{"formula": "NbOBr2F(130)", "sg": "Imm2", "xc": "r2SCAN+rVV10", "surface energy [J/m^2]": 0.19}